Computed values

According to PBEsol, In2GeSiO7 (Cm) (under +3% shear between [100] and [010]) has a strain energy of 1.733 meV/atom and a shear stress of 1.500 GPa.
At the rev-vdW-DF2 level, ZnO (P4/mmm) (-3% biaxial strain in the (001) plane, other dimensions held) shows a strain energy of 45.51 meV/atom and a mean in-plane normal stress in the tension-positive convention of -18.09 GPa.
At the PET-OMat-S (machine-learned potential) level, Sn2S3Se (Ima2) (ε_biax = +0.5% in the (001) plane) shows a strain energy of 0.297 meV/atom and a mean in-plane normal stress in the tension-positive convention of 0.382 GPa.
At the PBE level, MgAg2In (Fm-3m) (under uniaxial strain of -4.5% in the [111] direction, other dimensions fixed) (remark: doubtful) shows a strain energy of 19.79 meV/atom.
At the PBEsol level, Hg6SeS2Te3 (P31m) (-2.25% biaxial strain in the (10-10) plane, other dimensions held) (remark: doubtful) shows a strain energy of 10.52 meV/atom.
At the GFN1-xTB (tight binding) level, SiSn (Cm) (under uniaxial strain of +1.5% in the [010] direction, other dimensions fixed) shows a strain energy of 1.980 meV/atom and a uniaxial stress σ (positive in tension) of 1.590 GPa.
According to PET-MAD-S 1.6+D3(BJ) (machine-learned potential), In8Te2Se3S3 (Pm) (ε_biax = +1.5% in the (001) plane) has a strain energy of 3.243 meV/atom and a mean in-plane normal stress in the tension-positive convention of 1.133 GPa.
At the PET-MAD-S 1.6 (machine-learned potential) level, wurtzite CdSe (P63mc) (-1.6% biaxial strain in the (0001) plane) shows a strain energy of 3.653 meV/atom and a mean in-plane normal stress in the tension-positive convention of -1.280 GPa.
At the PBEsol level, GeZrO4 (Cmmm) ([010] axis strained uniaxially by -1%) shows a strain energy of 1.798 meV/atom and a uniaxial stress σ (positive in tension) of -4.799 GPa.
According to r2SCAN, CsLuC2O6 (C2/c) (+2% uniaxial strain along [100]) has a strain energy of 0.473 meV/atom and a uniaxial stress σ (positive in tension) of 0.659 GPa.
At the PBEsol level, RuNiSi2 (P21) ([001] axis strained uniaxially by -0.8%) shows a strain energy of 0.666 meV/atom and a uniaxial stress σ (positive in tension) of -2.128 GPa.
According to PBE, KMgP (P4/nmm) (ε_biax = -4.5% in the (110) plane) has a strain energy of 25.59 meV/atom and a mean in-plane normal stress in the tension-positive convention of -3.982 GPa.
According to PBE, GeSi3 (P3m1) (+3% biaxial strain in the (0001) plane, other dimensions held) has a strain energy of 23.66 meV/atom and a mean in-plane normal stress in the tension-positive convention of 5.566 GPa.
According to r2SCAN+D3(BJ), ZrNBr (Pmmn) (+0.8% biaxial strain in the (001) plane) has a strain energy of 1.588 meV/atom and a mean in-plane normal stress in the tension-positive convention of 1.603 GPa.
According to PET-OMat-S+D3(BJ) (machine-learned potential), Ta3SbO10 (Pm) ([010] axis strained uniaxially by +0.75%) has a strain energy of 1.344 meV/atom and a uniaxial stress σ (positive in tension) of 4.326 GPa.
According to MACE-MPA-0 (machine-learned potential), MgCoO2 (Cm) (ε_biax = +1% in the (100) plane) has a strain energy of 1.433 meV/atom and a mean in-plane normal stress in the tension-positive convention of 1.860 GPa.
At the EAM (force field) level, Fe2CoPd3Ni2 (Pmmm) (ε_biax = -1.5% in the (100) plane) shows a strain energy of 2.309 meV/atom and a mean in-plane normal stress in the tension-positive convention of -2.054 GPa.
At the PET-OMat-S+D3(BJ) (machine-learned potential) level, In8TeSSe6 (R3m) (ε_biax = -2% in the (0001) plane) shows a strain energy of 5.688 meV/atom and a mean in-plane normal stress in the tension-positive convention of -1.580 GPa.
At the PBE level, Cu4Zn4AsP3 (P-43m) (+3% biaxial strain in the (001) plane) (remark: doubtful) shows a strain energy of 6.703 meV/atom.
At the r2SCAN+rVV10 level, MgGeSn2N4 (C2) (under +1.5% shear between [001] and [010]) shows a strain energy of 0.424 meV/atom and a shear stress of 0.609 GPa.
According to PBE, AgY2Ge2 (P4/mbm) (ε_biax = +1% in the (100) plane) has a strain energy of 1.729 meV/atom and a mean in-plane normal stress in the tension-positive convention of 1.378 GPa.
At the PET-OMat-S (machine-learned potential) level, MnFe2 (Fmmm) (biaxially strained by -4.5% in the (001) plane, cell otherwise fixed) shows a strain energy of 60.28 meV/atom and a mean in-plane normal stress in the tension-positive convention of -19.89 GPa.
According to MACE-MPA-0 (machine-learned potential), a freestanding sheet of VHfS2Se2 (in-plane εxx = εyy = +1.5%) has a strain energy of 3.584 meV/atom and a mean normal membrane stress (tension positive) of 1.036 N/m.
According to PET-OMAD-S (machine-learned potential), InFeNP (Pmm2) (ε_biax = +1.5% in the (001) plane) has a strain energy of 4.412 meV/atom and a mean in-plane normal stress in the tension-positive convention of 3.075 GPa.